Q: What does HSE06-D3(BJ)//r2SCAN+rVV10 give for the reaction La* + 3 Cl* + 3 Hdmae(g) → La vacancy + La(dmae)3(g) + 3 HCl(g) (dmae = 2-dimethylaminoethoxide) at a top La atom (originally bonded to 8 Cl) on (10-10) surface of LaCl3 (periodic surface cell, 1.96 nm² in area) (remark: r2SCAN+rVV10 missed its lab check on which materials etch)?
A: The overall energy of reaction per atom etched is 5.65 eV.

Q: What does rev-vdW-DF2//r2SCAN+rVV10 give for the reaction Hf* + 4 F* + 3 H2(g) → Hf vacancy + HfH3F(g) + 3 HF(g) at a top Hf atom (originally bonded to 6 F; already out on the surface, 6.3 Å from its lattice site) on HfO2(-111) (monoclinic, fluorinated surface, 18.3 F/nm²) (rebuilt surface, 1.31 nm² simulation cell) (remark: r2SCAN+rVV10 missed its lab check on which materials etch; the surface has many rebuilt forms, and lower ones may exist; the surface is metastable, as it has a lower form)?
A: The overall energy of reaction per atom etched is 8.84 eV.

Q: What does HSE06-D3(BJ)//r2SCAN+rVV10 give for the etch reaction PbF2(s) + 2 C2H6(g) → Pb(C2H5)2(g) + 2 HF(g) of bulk PbF2 (Fm-3m) (remark: only r2SCAN+rVV10 has a lab check's verdict)?
A: The overall energy of reaction per atom etched is 5.36 eV.

Task: estimate the RPBE//r2SCAN+rVV10 result for the reaction Zr* + 4 F* + HCOOH(g) → ZrF3(HCOO)(g) + HF(g) at the added Zr atom (originally bonded to 6 F) on β-ZrF4(100) with one added ZrF4 unit (1.54 nm² cell) (remark: r2SCAN+rVV10 missed its lab check on which materials etch).
Answer: overall energy of reaction per atom etched 0.23 eV

Task: estimate the RPBE//r2SCAN+rVV10 result for the reaction Ga* + 3 HCl(g) + 2 PEt3(g) → Ga vacancy holding 3 H + GaCl3(PEt3)2(g) at a top Ga atom (originally bonded to 3 O) on pristine β-Ga2O3(010) (periodic surface cell, 1.37 nm² in area) (remark: not checked against measurements; the surface is metastable, as it has a lower form).
Answer: overall energy of reaction per atom etched -5.00 eV

Q: What does HSE06-D3(BJ)//r2SCAN+rVV10 give for the reaction Zn* + 2 F* + 2 HCl(g) → Zn vacancy + ZnCl2(g) + 2 HF(g) at a top Zn atom (originally bonded to 5 F) on (101) surface of ZnF2 (periodic surface cell, 1.32 nm² in area) (remark: r2SCAN+rVV10 missed its lab check on which materials etch)?
A: The overall energy of reaction per atom etched is 2.03 eV.

Task: estimate the r2SCAN+rVV10 result for the reaction Cr* + 3 F* + 2 HCl(g) → Cr vacancy + CrFCl2(g) + 2 HF(g) at a top Cr atom (originally bonded to 5 F) on CrF3(01-12) at its fivefold site (1.27 nm² cell) (remark: this method missed its lab check on which materials etch; includes a rearrangement of the surface).
Answer: overall energy of reaction per atom etched 6.01 eV

Task: estimate the r2SCAN+rVV10 result for the reaction Hf* + 4 F* + 2 SiI4(g) → HfF2I2(g) + 2 SiFI3(g) at the added Hf atom (originally bonded to 6 F) on HfF4(100) plus one HfF4 unit (periodic surface cell, 1.52 nm² in area) (remark: this method missed its lab check on which materials etch).
Answer: overall energy of reaction per atom etched 1.61 eV